First-principles data

Formula	Space group	System	Theory	Result
monoclinic tantalum niobium nitride (TaNb₅N₆)	Cm, #8	(001) biaxial strain, ε∥ = +3%, ε⊥ = 0	PBEsol	density of electronic states g(E) within roughly 0.4 eV on either side of the Fermi level 0.225 states/eV per atom
rhombohedral Bi₂SeTe₂	R3m, #160	-	PBE+D3(BJ)	second-order elastic constant C33 50.47 GPa; second-order elastic constant C44 34.52 GPa; Poisson's ratio (Voigt–Reuss–Hill average) 0.249
monoclinic ordered CdIn₀.₅Al₁.₅O₄	Cm, #8	-	MACE-MPA-0 (machine-learned potential)	Hill shear modulus 46.67 GPa; modulus of elasticity (Hill average) 127.4 GPa
orthorhombic ordered Sn₀.₂₅Ge₀.₂₅Si₀.₅Se₂	Pmmm, #47	-	r2SCAN	density of electronic states g(E) within roughly 0.4 eV on either side of the Fermi level 0.334 states/eV per atom